Formula, Space group, Case, Method, Largest screened d-shell local moment in the paramagnetic phase [μ_B], Maximum equal-time d-shell moment [μ_B]
KFeAs, P4/nmm, "Co substituting for Fe, 1 in 8", PBEsol+DMFT, 0.549, 1.855
Ru2CaO6, P-31m, "neutral V_{O}, 27-atom supercell", PBEsol+DMFT, 2.125, 2.513